(001) twin boundary in the monoclinic phase of ZrO2 by r²SCAN (remark: from thin grains and few k-points, so it can be tenths of an eV off; may depend on the cell's size) → computed electronic band gap 4.40 eV
Σ13 (320)[001] symmetric tilt grain boundary in rutile TiO2 by HSE06 (remark: from thin grains and few k-points, so it can be tenths of an eV off; the two grains' band edges are offset, which narrows the gap; may depend on the cell's size) → computed electronic band gap 2.80 eV, topmost occupied level with respect to the bulk VBM -0.21 eV, lowest empty level relative to the bottom of the bulk conduction band -0.35 eV